Simulation summary

r²SCAN+rVV10 run on KBiCu2S3 (P-1), neutral Bi vacancy finished: change in net spin moment caused by a single vacancy = 1.04 μ_B
r²SCAN+rVV10 run on CuGeAsTe (Pca2_1), neutral Cu vacancy (V_{Cu}) finished: change in net spin moment caused by a single vacancy = 0.00 μ_B
r2SCAN run on Ba2MoN3 (Cmce), neutral N vacancy (V_{N}) finished: change in net spin moment caused by a single vacancy = 0.00 μ_B
r2SCAN run on InTi5N4 (P63/mmc), neutral In vacancy finished: change in net spin moment caused by a single vacancy = 0.00 μ_B
r2SCAN run on La4B6O15 (C2/c), neutral O vacancy finished: change in net spin moment caused by a single vacancy = 0.00 μ_B
r²SCAN+rVV10 run on Rb2Al2Sb2O7 (P-3m1), neutral O vacancy (V_{O}) finished: change in net spin moment caused by a single vacancy = 0.00 μ_B
r2SCAN run on TbFe2GeN (Cmcm), neutral N vacancy (V_{N}) (remark: 4f moments left out) finished: change in net spin moment caused by a single vacancy = 0.00 μ_B
r2SCAN run on MoIr2 (Pnma), neutral Ir vacancy (V_{Ir}) finished: change in net spin moment caused by a single vacancy = 0.00 μ_B
r2SCAN run on Bi2Ga4O9 (Pbam), neutral O vacancy finished: change in net spin moment caused by a single vacancy = 0.00 μ_B
r2SCAN run on La2InN (Cmcm), neutral N vacancy (V_{N}) finished: change in net spin moment caused by a single vacancy = 0.00 μ_B
HSE06 run on BaGe4O9 (C2), neutral O vacancy (V_{O}) finished: change in net spin moment caused by a single vacancy = 0.00 μ_B
r²SCAN+rVV10 run on ordered GaSe0.5S0.5 (P-3m1), neutral Ga vacancy (V_{Ga}) finished: change in net spin moment caused by a single vacancy = 0.46 μ_B
r2SCAN run on Ta5N6 (P6_3/mcm), neutral N vacancy (V_{N}) finished: change in net spin moment caused by a single vacancy = 0.00 μ_B
r2SCAN run on CaHf4N5 (R-3m), neutral N vacancy finished: change in net spin moment caused by a single vacancy = 0.00 μ_B
r²SCAN+rVV10 run on Ag2PbHgTeSe3 (Cm), neutral Ag vacancy (V_{Ag}) finished: change in net spin moment caused by a single vacancy = 0.00 μ_B
r²SCAN+rVV10 run on Ba3Mg2Bi4 (C2/m), neutral Mg vacancy (V_{Mg}) finished: change in net spin moment caused by a single vacancy = 0.00 μ_B
r2SCAN run on Hf2TlN (P6_3/mmc), neutral N vacancy (V_{N}) finished: change in net spin moment caused by a single vacancy = 0.00 μ_B
r2SCAN run on Ca3Pt2Ga2 (Pbcm), neutral Ca vacancy (V_{Ca}) finished: change in net spin moment caused by a single vacancy = 0.00 μ_B
r2SCAN run on Ho2Pt9Ge3 (C2/c), neutral Ho vacancy (remark: 4f moments left out) finished: change in net spin moment caused by a single vacancy = 0.00 μ_B
r2SCAN run on Mn2CoAl (F-43m), neutral Co vacancy (V_{Co}) finished: change in net spin moment caused by a single vacancy = -2.75 μ_B
r²SCAN+U run on Ba2V2O7 (P-1), neutral vanadium vacancy (Vac_{V}) finished: change in net spin moment caused by a single vacancy = 1 μ_B
r2SCAN run on kyawthuite (BiSbO4) (C2/c), neutral O vacancy finished: change in net spin moment caused by a single vacancy = 0.00 μ_B
r2SCAN run on Ho3ZnN (Pnma), neutral N vacancy (remark: 4f moments left out) finished: change in net spin moment caused by a single vacancy = 0.00 μ_B
r2SCAN run on Sb4Te2S (R-3m), neutral S vacancy (V_{S}) finished: change in net spin moment caused by a single vacancy = 0.00 μ_B